* Al2NP in R-3m, +1.5% uniaxial strain along [1-100]: r2SCAN density of electronic states g(E) within roughly 0.2 eV on either side of the Fermi level 0.178 states/eV per atom, mean Fermi velocity ⟨v<sub>F</sub>⟩ 8.418 10⁵ m/s
* TaReSe<sub>4</sub> in P-6m2, hexagonal: revTPSS density of electronic states g(E) within roughly 0.2 eV on either side of the Fermi level 0.762 states/eV per atom
* 4H-copper: vdW-DF2 density of electronic states g(E) within roughly 0.2 eV on either side of the Fermi level 0.301 states/eV per atom, mean Fermi velocity ⟨v<sub>F</sub>⟩ 10.56 10⁵ m/s
* La<sub>2</sub>CuAl in P4/mmm, tetragonal, -1.5% uniaxial strain along [001]: LDA density of electronic states g(E) within roughly 0.2 eV on either side of the Fermi level 0.883 states/eV per atom, mean Fermi velocity ⟨v<sub>F</sub>⟩ 3.185 10⁵ m/s
* Ru<sub>4</sub>Ir in Cm, monoclinic, -1.5% uniaxial strain along [010]: PBEsol density of electronic states g(E) within roughly 0.2 eV on either side of the Fermi level 0.774 states/eV per atom, ΔE vs. the undeformed cell 5.656 meV per atom, uniaxial stress (tension positive) -8.878 GPa
* CrFeB<sub>2</sub> in I4<sub>1</sub>md, tetragonal: PBE density of electronic states g(E) within roughly 0.2 eV on either side of the Fermi level 0.546 states/eV per atom, spin polarization ratio near the Fermi energy -16.84 %, maximum spin magnetic moment on a single atom 1.559 μ_B
* PdAu in R-3m: r2SCAN (remark: doubtful: the average over energy may be far from the value at the Fermi level itself, and can even change the other way) density of electronic states g(E) within roughly 0.2 eV on either side of the Fermi level 0.590 states/eV per atom
* InAlBi<sub>2</sub> in R-3m, rhombohedral, +3% uniaxial strain along [0001]: LDA density of electronic states g(E) within roughly 0.2 eV on either side of the Fermi level 0.600 states/eV per atom, mean Fermi velocity ⟨v<sub>F</sub>⟩ 8.144 10⁵ m/s
* KSnS<sub>2</sub> in R-3m, rhombohedral: PBE density of electronic states g(E) within roughly 0.2 eV on either side of the Fermi level 0.765 states/eV per atom, mean Fermi velocity ⟨v<sub>F</sub>⟩ 2.450 10⁵ m/s
* GeSi<sub>2</sub>C<sub>2</sub> in R3m, rhombohedral, +0.8% biaxial strain in the (0001) plane: LDA density of electronic states g(E) within roughly 0.2 eV on either side of the Fermi level 0.123 states/eV per atom
* ZrSi (zirconium monosilicide) in Cmmm, orthorhombic: r2SCAN density of electronic states g(E) within roughly 0.2 eV on either side of the Fermi level 0.404 states/eV per atom, mean Fermi velocity ⟨v<sub>F</sub>⟩ 4.781 10⁵ m/s
* SrRu2PbO6 in P4/mmm, at 2 GPa: r2SCAN density of electronic states g(E) within roughly 0.2 eV on either side of the Fermi level 0.979 states/eV per atom
* CsCl-type AlPd, +0.8% uniaxial strain along [110]: r2SCAN density of electronic states g(E) within roughly 0.2 eV on either side of the Fermi level 0.298 states/eV per atom
* InBP2 in R3m, -1% biaxial strain in the (0001) plane: LDA density of electronic states g(E) within roughly 0.2 eV on either side of the Fermi level 0.145 states/eV per atom, ΔE vs. the undeformed cell 1.665 meV per atom, avg. in-plane stress (+ = tension) -1.339 GPa
* Rb<sub>2</sub>Zn<sub>3</sub>GeAs<sub>4</sub> in C222, orthorhombic: PBE+D3 (remark: doubtful) density of electronic states g(E) within roughly 0.2 eV on either side of the Fermi level 0.115 states/eV per atom
* NiAs-type iron telluride, +0.5% uniaxial strain along [0001]: r2SCAN density of electronic states g(E) within roughly 0.2 eV on either side of the Fermi level 0.828 states/eV per atom, mean Fermi velocity ⟨v<sub>F</sub>⟩ 3.385 10⁵ m/s, spin polarization ratio near the Fermi energy -37.70 %, maximum spin magnetic moment on a single atom 2.218 μ_B [lab value: unstrained FeTe (P4/nmm): ordered moment = 2 μB (for Fe, approximate, slightly off-stoichiometric)]
* TiMoSi<sub>2</sub> in P2<sub>1</sub>/m, monoclinic: revTPSS density of electronic states g(E) within roughly 0.2 eV on either side of the Fermi level 0.525 states/eV per atom
* delta2-molybdenum mononitride, +6.75% shear strain between [1-100] and [11-20]: LDA density of electronic states g(E) within roughly 0.2 eV on either side of the Fermi level 0.487 states/eV per atom, mean Fermi velocity ⟨v<sub>F</sub>⟩ 6.788 10⁵ m/s
* SnSi<sub>3</sub>C<sub>2</sub>Ge<sub>2</sub> in Pmm2, orthorhombic: PBE density of electronic states g(E) within roughly 0.2 eV on either side of the Fermi level 0.251 states/eV per atom
* HfSb in Pm-3m, cubic, on the lattice of HfPb: PBE density of electronic states g(E) within roughly 0.2 eV on either side of the Fermi level 1.161 states/eV per atom, mean Fermi velocity ⟨v<sub>F</sub>⟩ 4.281 10⁵ m/s
* Hf<sub>2</sub>Zn in I4/mmm, tetragonal: r2SCAN density of electronic states g(E) within roughly 0.2 eV on either side of the Fermi level 0.645 states/eV per atom, mean Fermi velocity ⟨v<sub>F</sub>⟩ 4.321 10⁵ m/s
* Mg<sub>2</sub>Pb (magnesium plumbide) in P-3m1, trigonal: LDA density of electronic states g(E) within roughly 0.2 eV on either side of the Fermi level 0.327 states/eV per atom
* NiCu<sub>3</sub> in I4/mmm, tetragonal: r2SCAN density of electronic states g(E) within roughly 0.2 eV on either side of the Fermi level 0.422 states/eV per atom, mean Fermi velocity ⟨v<sub>F</sub>⟩ 6.054 10⁵ m/s
* zincblende tin antimonide: r2SCAN density of electronic states g(E) within roughly 0.2 eV on either side of the Fermi level 0.993 states/eV per atom, mean Fermi velocity ⟨v<sub>F</sub>⟩ 4.610 10⁵ m/s